Calculated properties

compound & case & functional & remark & share of the named motion in the band [%] \\
\hline
α-cristobalite SiO2(101) with 4.9 single silanols per nm² & band of the rock of CH3 bonded to In (mixed with the motion of the slab's own bonds; 3 modes per cell) at the reacting site after the step O-SiMe3* + InMe3 → O-InMe2* + SiMe4 (earlier: SiMe3(NMe2) binds at O-H and loses NMe2 as HNMe2), 1.6 nm² cell & r2SCAN+rVV10 & the product may have lower forms; less sure, as it couples to atoms that were held & 73 \\
clean Ru(0001) & band of the skeletal bend at N bonded to two C and two Ru (mixed with the antisymmetric Ru-N stretch of N bonded to two C and two Ru; the 2nd highest in wavenumber of 3 such; one mode per cell) at the reacting site before the step NMe2* → NMe* + CH3* (earlier: NMe2 is adsorbed alone), 1.0 nm² supercell & r2SCAN+rVV10 & - & 37 \\